Calculated properties

Q: What does TPSS give for Li$_5$Ag [P$\bar{6}$2m]?
A: The near-Fermi-level density of states (DOS, window half-width ≈ 0.2 eV) is 0.403 states/eV per atom.

Q: What does r2SCAN+SOC give for HfZr5Rh4Cu2 [I4mm] (+4.5% biaxial strain in the (110) plane)?
A: The volume per atom is 17.8 Å3/atom.

Task: estimate the SCAN+rVV10 result for AgCuBi2Se4 [I-4] (at 4 GPa).
Answer: volume per atom 27.2 Å3/atom

Task: estimate the HISS result for Sc$_5$Te [P4/mmm].
Answer: near-Fermi-level density of states (DOS, window half-width ≈ 0.2 eV) 0.824 states/eV per atom

Q: What does GGA-PBEsol give for ZnGa$_2$GeN$_4$ [I$\bar{4}$2m]?
A: The E$_{form}$ is -0.44 eV per atom.

Task: estimate the r2SCAN+D3(BJ)-ATM result for Sc$_3$Al$_3$PNO$_6$ [Cm].
Answer: average electron effective mass 0.89 m0

Task: estimate the r²SCAN result for Co$_2$ZnSn [Fm$\bar{3}$m].
Answer: near-Fermi-level density of states (DOS, window half-width ≈ 0.2 eV) 0.512 states/eV per atom, Fermi-surface average of v$_F$ 5.594 10⁵ m/s, spin polarisation near the Fermi level -1.45 % and largest local magnetic moment (spin contribution) 0.734 μ_B

Task: estimate the HSE result for CaRhSn [P4/nmm].
Answer: volume per atom 23.2 Å3/atom

Task: estimate the rev-vdW-DF2 result for TiGeO4 [I-4m2] (+1.2% biaxial strain in the (001) plane) (remark: doubtful).
Answer: average electron effective mass 1.01 m0

Q: What does HSE give for MgScIrPt [P4mm] (remark: doubtful: it includes the strain energy of another functional's geometry)?
A: The E$_{form}$ is -1.06 eV per atom.

Task: estimate the GGA-PBEsol result for ordered Sc$_{0.5}$In$_{0.5}$N [R3m] (remark: doubtful).
Answer: hole effective mass (harmonic mean over directions) 0.934 m0

Q: What does r²SCAN give for ZnSn$_2$ [C2/m]?
A: The volume per atom is 23.5 Å3/atom.

Q: What does SevenNet-0 (machine-learned potential) give for Ni$_3$Al$_2$Si [P4/mmm]?
A: The E$_{form}$ is -0.58 eV per atom.

Task: estimate the GGA-PBEsol result for ordered Mg$_{0.5}$Zn$_{0.5}$PbAs$_2$ [I$\bar{4}$].
Answer: volume per atom 27.6 Å3/atom

Task: estimate the r²SCAN result for In6P5As [P-4m2].
Answer: average electron effective mass 0.06 m0

Q: What does HSE give for FeScF6 [R-3] (on the lattice of FeAuF6) (remark: without LO-TO splitting)?
A: The maximum zone-center phonon frequency (no LO-TO splitting) is 649 cm^-1.

Task: estimate the DFT-LDA result for ZnPbP$_2$ [I$\bar{4}$2d] (+2% biaxial strain parallel to (001)) (remark: without LO-TO splitting).
Answer: maximum zone-center phonon frequency (no LO-TO splitting) 339 cm^-1

Q: What does rVV10 give for ordered HfS$_{0.6}$SeTe$_{0.4}$ [P3m1] (+1.5% biaxial strain parallel to (0001))?
A: The volume per atom is 26.4 Å3/atom.

Task: estimate the HSE result for La4O [Pm-3m] (-1.6% biaxial strain in the (110) plane) (remark: without LO-TO splitting).
Answer: maximum zone-center phonon frequency (no LO-TO splitting) 258 cm^-1

Q: What does r²SCAN give for Sr4Ti3O10 [I4/mmm] (-1.6% biaxial strain in the (110) plane) (remark: without LO-TO splitting)?
A: The maximum zone-center phonon frequency (no LO-TO splitting) is 783 cm^-1.

Task: estimate the MACE-MPA-0 (machine-learned potential) result for ScNi2Al [P63/mmc].
Answer: elastic tensor component C$_{44}$ 52.12 GPa, ν$_H$ 0.299, speed of sound (longitudinal, polycrystalline) 5.934 km s⁻¹, transverse acoustic velocity v$_T$ in polycrystalline form 3.180 km s⁻¹ and elastic Debye temperature θ$_D$ 431.7 K

Task: estimate the r²SCAN result for TiNiCuAl [F-43m] (+1% biaxial strain in the (001) plane).
Answer: volume per atom 13.0 Å3/atom

Q: What does HSE give for Pt$_7$Zn [Fm$\bar{3}$m] (remark: without LO-TO splitting)?
A: The maximum zone-center phonon frequency (no LO-TO splitting) is 207 cm^-1.

Q: What does BEEF-vdW give for Pt$_5$Au [P4/mmm]?
A: The volume per atom is 16.4 Å3/atom.